- Ca<sub>2</sub>SnS<sub>2</sub>O<sub>2</sub> (Pbam, no. 55): TPSSh computed band gap E<sub>g</sub> 1.7 eV
- Hf2TiNi (P4/mmm), (110) surface, 8.8 Å film: HSE computed band gap E<sub>g</sub> 0.0 eV
- VPd<sub>2</sub>Au (11-20) surface (R3m, no. 160), 4.1 Å thick layer: HSE computed band gap E<sub>g</sub> 0.0 eV
- WSnS<sub>4</sub> (C2/m, no. 12), 2D form, 4 layers thick: LDA computed band gap E<sub>g</sub> 0.0 eV
- zirconium monosulfide, (100) slab, roughly 9 Å in thickness, outermost S sites occupied by Se: GGA-PBEsol computed band gap E<sub>g</sub> 0.0 eV
- Sc<sub>5</sub>AuAl<sub>4</sub> (110) surface (P4/mmm, no. 123), 9.5 Å thick layer: HSEsol computed band gap E<sub>g</sub> 0.0 eV
- B5As3Sb2 (C2), (100) surface, 15.7 Å film: HISS computed band gap E<sub>g</sub> 0.9 eV
- VSn<sub>2</sub>S<sub>4</sub>Se<sub>2</sub> (C2/m, no. 12), 2D form, 1L: BEEF-vdW (remark: doubtful: the cells may differ in a second way, such as a distortion that only some of them made, so their differences needn't come from the stated change) computed band gap E<sub>g</sub> 0.0 eV
- Hf<sub>2</sub>Au<sub>3</sub> (100) surface (P4/nmm, no. 129), 3.5 Å thick layer: r²SCAN computed band gap E<sub>g</sub> 0.0 eV
- NpOSe (100) surface (P4/nmm, no. 129), 7.6 Å thick layer: SOGGA (remark: doubtful) computed band gap E<sub>g</sub> 0.0 eV
- MoIr8, (100) film, about 8 Å thick ({110} on the underlying cubic axes), with Pt for the outermost Ir: SOGGA computed band gap E<sub>g</sub> 0.0 eV
- Ti4InGeN2 (P-6m2), (11-20) surface, 6.0 Å film: GGA-PBEsol computed band gap E<sub>g</sub> 0.0 eV
- Fe2Pt2PdNi (Cm), (010) surface, 3.8 Å film: HSE12 computed band gap E<sub>g</sub> 0.0 eV
- HfAs (Cmcm): HSE computed band gap E<sub>g</sub> 0.0 eV
- Y5BiSc2O12 (P1): AM05 computed band gap E<sub>g</sub> 3.7 eV
- Sb<sub>3</sub>AsS<sub>6</sub> (P2<sub>1</sub>/m, no. 11), 2D form, 2 layers thick: HSEsol computed band gap E<sub>g</sub> 1.0 eV